crystal, theory, remark, result
antimony adatom on copper (100), r2SCAN+rVV10, this method missed its lab check on barriers, hopping diffusion barrier in the easiest direction 0.694 eV; barrier for exchange with a surface atom 1.000 eV
Ru_1 on clean NiAl(110), r2SCAN+rVV10, this method missed its lab check on barriers, hopping diffusion barrier in the easiest direction 0.632 eV
lone Cu adatom on 1.5% biaxially compressed Ti(0001), RPBE, not checked against measurements, hopping diffusion barrier in the easiest direction 0.015 eV
single W adatom on W(110) with 25% of the surface-layer atoms replaced by Mn, RPBE, not checked against measurements; the added element's arrangement is assumed, hopping diffusion barrier in the easiest direction 1.234 eV; barrier for exchange with a surface atom 2.274 eV
isolated Cu adatom on one Pt layer pseudomorphic with Ir(111), RPBE, not checked against measurements; the added element's arrangement is assumed, hopping diffusion barrier in the easiest direction 0.140 eV
a single Ru adatom on two layers of pseudomorphic Ir on Rh(111), PBEsol, not checked against measurements; functionals disagree on its spin; the added element's arrangement is assumed, hopping diffusion barrier in the easiest direction 0.293 eV
rhodium adatom on tantalum (110), r2SCAN+rVV10, this method missed its lab check on barriers, hopping diffusion barrier in the easiest direction 0.626 eV
single Ru adatom on Ru(0001) with 25% of the surface-layer atoms replaced by Zn, r2SCAN+rVV10, not checked against measurements; the slab's magnetism may be an artefact; the added element's arrangement is assumed, hopping diffusion barrier in the easiest direction 1.043 eV
"a single Al adatom on Si(111), with one H on each top Si atom", rev-vdW-DF2, "the same calculation in r2SCAN+rVV10 missed its lab check on barriers; the adatom is only metastable, as it can react with the surface", hopping diffusion barrier in the easiest direction 0.077 eV
single Co adatom on monolayer MoTe₂, PBEsol, "the same calculation in r2SCAN+rVV10 missed its lab check on barriers; the adatom is metastable, as it's lower once it enters or rearranges the surface; assumes that the spin changes freely along the path", hopping diffusion barrier in the easiest direction 1.368 eV
isolated Mo adatom on one Cu layer pseudomorphic with Co(0001), r2SCAN+rVV10, not checked against measurements; the added element's arrangement is assumed, hopping diffusion barrier in the easiest direction 0.022 eV
nickel adatom on molybdenum (110), r2SCAN+rVV10, this method missed its lab check on barriers, hopping diffusion barrier in the easiest direction 0.421 eV